{"formula": "substitutional Ru on the Al site at the Σ3 (111)[1-10] symmetric tilt grain boundary of CsCl-type RuAl", "case": "substituting on the most open Al site, one antisite atom per 0.62 nm²", "xc": "r2SCAN", "remark": "not checked against measurements", "segregation energy from a substitutional site in bulk RuAl (negative if bound) [eV]": -0.34}
{"formula": "Si on the Al site at the coincidence interface between RuAl(110) and N-terminated TiN(111)", "case": "solute on the most open Al site, one per 1.64 nm², 13:21 cell match, 11.3° rotation, TiN strain 1.7% and -1.2%", "xc": "r2SCAN", "remark": "not checked against measurements; an idealized interface, with no sites tried inside the TiN", "segregation energy from a substitutional site in bulk RuAl (negative if bound) [eV]": 0.22}